1. Li3Ti8Co3Ni6Sn8 (R3m), temperature: 600, bands: hse06, doping: 21: Boltzmann transport at a constant relaxation time (r2SCAN's bands fitted to HSE06's, with spin-orbit coupling) n-type Seebeck coefficient S (CRTA, n = 10²¹ cm⁻³, T = 600 K) -160 μV K⁻¹, electron transport effective mass at 600 K and a carrier density of 10²¹ cm⁻³ 1.83 m₀, complexity factor N_v*K* for n-type doping of 10²¹ carriers/cm³ at 600 K 2.5, peak thermoelectric power factor (PF) for electrons at 600 K with a constant relaxation time of 10 fs 39.6 μW/(cm K²), best-axis power factor S²σ at optimal electron doping at 600 K for a relaxation time of 10 fs 50.3 μW/(cm K²), ratio of the maximum n-type power factor along the best axis to the worst-axis power factor at the same carrier concentration and 600 K 1.5
2. LuCu₄Sc₃O₄Se₄ (#99), temperature: 600, bands: hse06, doping: 21: Boltzmann transport at a constant relaxation time (r2SCAN's bands fitted to HSE06's, with spin-orbit coupling) n-type Seebeck coefficient S (CRTA, n = 10²¹ cm⁻³, T = 600 K) -106 μV K⁻¹, electron transport effective mass at 600 K and a carrier density of 10²¹ cm⁻³ 1.38 m₀, complexity factor N_v*K* for n-type doping of 10²¹ carriers/cm³ at 600 K 1.7, peak thermoelectric power factor (PF) for electrons at 600 K with a constant relaxation time of 10 fs 25.6 μW/(cm K²), best-axis power factor S²σ at optimal electron doping at 600 K for a relaxation time of 10 fs 29.5 μW/(cm K²), ratio of the maximum n-type power factor along the best axis to the worst-axis power factor at the same carrier concentration and 600 K 1.3
3. PtAsP (P213), temperature: 600, bands: hse06, doping: 21: Boltzmann transport at a constant relaxation time (r2SCAN's bands fitted to HSE06's, with spin-orbit coupling) n-type Seebeck coefficient S (CRTA, n = 10²¹ cm⁻³, T = 600 K) -106 μV K⁻¹, electron transport effective mass at 600 K and a carrier density of 10²¹ cm⁻³ 0.67 m₀, complexity factor N_v*K* for n-type doping of 10²¹ carriers/cm³ at 600 K 4.9, peak thermoelectric power factor (PF) for electrons at 600 K with a constant relaxation time of 10 fs 47.7 μW/(cm K²), best-axis power factor S²σ at optimal electron doping at 600 K for a relaxation time of 10 fs 47.7 μW/(cm K²), ratio of the maximum n-type power factor along the best axis to the worst-axis power factor at the same carrier concentration and 600 K 1.0
4. TiTa₂SbTe₆ (#42), temperature: 600, bands: hse06, doping: 21: Boltzmann transport at a constant relaxation time (r2SCAN's bands fitted to HSE06's, with spin-orbit coupling) n-type Seebeck coefficient S (CRTA, n = 10²¹ cm⁻³, T = 600 K) -58 μV K⁻¹, electron transport effective mass at 600 K and a carrier density of 10²¹ cm⁻³ 1.03 m₀, complexity factor N_v*K* for n-type doping of 10²¹ carriers/cm³ at 600 K 0.9, peak thermoelectric power factor (PF) for electrons at 600 K with a constant relaxation time of 10 fs 23.2 μW/(cm K²), best-axis power factor S²σ at optimal electron doping at 600 K for a relaxation time of 10 fs 26.5 μW/(cm K²), ratio of the maximum n-type power factor along the best axis to the worst-axis power factor at the same carrier concentration and 600 K 1.5
5. Fe2TiSi (Fm-3m), temperature: 600, doping: 21: a constant relaxation time in r2SCAN with spin-orbit coupling n-type Seebeck coefficient S (CRTA, n = 10²¹ cm⁻³, T = 600 K) -246 μV K⁻¹, S (p-type, 10²¹ cm⁻³, 600 K, constant τ) 113 μV K⁻¹
6. Cs₃RbAuCl₃ (#221), temperature: 600, bands: hse06, doping: 21: Boltzmann transport at a constant relaxation time (r2SCAN's bands fitted to HSE06's, with spin-orbit coupling) n-type Seebeck coefficient S (CRTA, n = 10²¹ cm⁻³, T = 600 K) -76 μV K⁻¹, electron transport effective mass at 600 K and a carrier density of 10²¹ cm⁻³ 1.17 m₀, complexity factor N_v*K* for n-type doping of 10²¹ carriers/cm³ at 600 K 1.2, peak thermoelectric power factor (PF) for electrons at 600 K with a constant relaxation time of 10 fs 14.8 μW/(cm K²), best-axis power factor S²σ at optimal electron doping at 600 K for a relaxation time of 10 fs 14.8 μW/(cm K²), ratio of the maximum n-type power factor along the best axis to the worst-axis power factor at the same carrier concentration and 600 K 1.0
7. Li₃Hf₃Ta₂Co₅Ge₅ (#5), temperature: 600, bands: hse06, doping: 21: Boltzmann transport at a constant relaxation time (r2SCAN's bands fitted to HSE06's, with spin-orbit coupling) n-type Seebeck coefficient S (CRTA, n = 10²¹ cm⁻³, T = 600 K) -138 μV K⁻¹, electron transport effective mass at 600 K and a carrier density of 10²¹ cm⁻³ 2.08 m₀, complexity factor N_v*K* for n-type doping of 10²¹ carriers/cm³ at 600 K 1.5, peak thermoelectric power factor (PF) for electrons at 600 K with a constant relaxation time of 10 fs 26.0 μW/(cm K²), best-axis power factor S²σ at optimal electron doping at 600 K for a relaxation time of 10 fs 39.5 μW/(cm K²), ratio of the maximum n-type power factor along the best axis to the worst-axis power factor at the same carrier concentration and 600 K 2.3
8. Cu₃VO₄ (copper(I) vanadate) (#121), temperature: 600, bands: hse06, doping: 21: Boltzmann transport at a constant relaxation time (r2SCAN's bands fitted to HSE06's, with spin-orbit coupling) n-type Seebeck coefficient S (CRTA, n = 10²¹ cm⁻³, T = 600 K) -133 μV K⁻¹, electron transport effective mass at 600 K and a carrier density of 10²¹ cm⁻³ 1.89 m₀, complexity factor N_v*K* for n-type doping of 10²¹ carriers/cm³ at 600 K 1.6, peak thermoelectric power factor (PF) for electrons at 600 K with a constant relaxation time of 10 fs 26.2 μW/(cm K²), best-axis power factor S²σ at optimal electron doping at 600 K for a relaxation time of 10 fs 28.1 μW/(cm K²), ratio of the maximum n-type power factor along the best axis to the worst-axis power factor at the same carrier concentration and 600 K 1.3
9. Li3Ti3Ta2Co5Ge5 (R3m), temperature: 600, bands: hse06, doping: 21: Boltzmann transport at a constant relaxation time (r2SCAN's bands fitted to HSE06's, with spin-orbit coupling) n-type Seebeck coefficient S (CRTA, n = 10²¹ cm⁻³, T = 600 K) -178 μV K⁻¹, electron transport effective mass at 600 K and a carrier density of 10²¹ cm⁻³ 3.55 m₀, complexity factor N_v*K* for n-type doping of 10²¹ carriers/cm³ at 600 K 1.2, peak thermoelectric power factor (PF) for electrons at 600 K with a constant relaxation time of 10 fs 25.1 μW/(cm K²), best-axis power factor S²σ at optimal electron doping at 600 K for a relaxation time of 10 fs 36.8 μW/(cm K²), ratio of the maximum n-type power factor along the best axis to the worst-axis power factor at the same carrier concentration and 600 K 17.9
10. 2H-copper aluminum oxide (#194), temperature: 600, bands: hse06, doping: 21: Boltzmann transport at a constant relaxation time (r2SCAN's bands fitted to HSE06's, with spin-orbit coupling) n-type Seebeck coefficient S (CRTA, n = 10²¹ cm⁻³, T = 600 K) -108 μV K⁻¹, electron transport effective mass at 600 K and a carrier density of 10²¹ cm⁻³ 0.83 m₀, complexity factor N_v*K* for n-type doping of 10²¹ carriers/cm³ at 600 K 3.7, peak thermoelectric power factor (PF) for electrons at 600 K with a constant relaxation time of 10 fs 39.7 μW/(cm K²), best-axis power factor S²σ at optimal electron doping at 600 K for a relaxation time of 10 fs 61.3 μW/(cm K²), ratio of the maximum n-type power factor along the best axis to the worst-axis power factor at the same carrier concentration and 600 K 2.1
11. Li₃Ti₅Co₃Ni₂Ge₅ (#119), temperature: 600, bands: hse06, doping: 21: Boltzmann transport at a constant relaxation time (r2SCAN's bands fitted to HSE06's, with spin-orbit coupling) n-type Seebeck coefficient S (CRTA, n = 10²¹ cm⁻³, T = 600 K) -104 μV K⁻¹, electron transport effective mass at 600 K and a carrier density of 10²¹ cm⁻³ 1.63 m₀, complexity factor N_v*K* for n-type doping of 10²¹ carriers/cm³ at 600 K 1.2, peak thermoelectric power factor (PF) for electrons at 600 K with a constant relaxation time of 10 fs 21.6 μW/(cm K²), best-axis power factor S²σ at optimal electron doping at 600 K for a relaxation time of 10 fs 32.4 μW/(cm K²), ratio of the maximum n-type power factor along the best axis to the worst-axis power factor at the same carrier concentration and 600 K 217.3
12. marcasite-type RuTe2 (Pnnm), temperature: 600, bands: hse06, doping: 21: Boltzmann transport at a constant relaxation time (r2SCAN's bands fitted to HSE06's, with spin-orbit coupling) n-type Seebeck coefficient S (CRTA, n = 10²¹ cm⁻³, T = 600 K) -163 μV K⁻¹, electron transport effective mass at 600 K and a carrier density of 10²¹ cm⁻³ 0.89 m₀, complexity factor N_v*K* for n-type doping of 10²¹ carriers/cm³ at 600 K 7.6, peak thermoelectric power factor (PF) for electrons at 600 K with a constant relaxation time of 10 fs 84.2 μW/(cm K²), best-axis power factor S²σ at optimal electron doping at 600 K for a relaxation time of 10 fs 99.2 μW/(cm K²), ratio of the maximum n-type power factor along the best axis to the worst-axis power factor at the same carrier concentration and 600 K 1.5
13. CoGeTe (#14): Boltzmann transport at a constant relaxation time (r2SCAN's bands fitted to HSE06's, with spin-orbit coupling) n-type Seebeck coefficient S (CRTA, n = 10²¹ cm⁻³, T = 600 K) -128 μV K⁻¹, hole conductivity effective mass at p = 10²¹ cm⁻³ and 600 K 0.46 m₀, S (p-type, 10²¹ cm⁻³, 600 K, constant τ) 84 μV K⁻¹, ratio of the maximum n-type power factor along the best axis to the worst-axis power factor at the same carrier concentration and 600 K 4.3, best-to-worst-axis S²σ ratio at 600 K, at the hole concentration that maximizes the best-axis S²σ 4.4, complexity factor N_v*K* for n-type doping of 10²¹ carriers/cm³ at 600 K 6.6
14. PdO₂ (palladium dioxide) (#58), temperature: 600, bands: hse06, doping: 21: Boltzmann transport at a constant relaxation time (r2SCAN's bands fitted to HSE06's, with spin-orbit coupling) n-type Seebeck coefficient S (CRTA, n = 10²¹ cm⁻³, T = 600 K) -175 μV K⁻¹, electron transport effective mass at 600 K and a carrier density of 10²¹ cm⁻³ 1.22 m₀, complexity factor N_v*K* for n-type doping of 10²¹ carriers/cm³ at 600 K 5.6, peak thermoelectric power factor (PF) for electrons at 600 K with a constant relaxation time of 10 fs 70.3 μW/(cm K²), best-axis power factor S²σ at optimal electron doping at 600 K for a relaxation time of 10 fs 80.2 μW/(cm K²), ratio of the maximum n-type power factor along the best axis to the worst-axis power factor at the same carrier concentration and 600 K 1.4
15. As₂S₃ (arsenic trisulfide) (#62), temperature: 600, bands: hse06, doping: 21: Boltzmann transport at a constant relaxation time (r2SCAN's bands fitted to HSE06's, with spin-orbit coupling) n-type Seebeck coefficient S (CRTA, n = 10²¹ cm⁻³, T = 600 K) -34 μV K⁻¹, electron transport effective mass at 600 K and a carrier density of 10²¹ cm⁻³ 0.55 m₀, complexity factor N_v*K* for n-type doping of 10²¹ carriers/cm³ at 600 K 1.1, peak thermoelectric power factor (PF) for electrons at 600 K with a constant relaxation time of 10 fs 27.6 μW/(cm K²), best-axis power factor S²σ at optimal electron doping at 600 K for a relaxation time of 10 fs 76.0 μW/(cm K²), ratio of the maximum n-type power factor along the best axis to the worst-axis power factor at the same carrier concentration and 600 K 107.8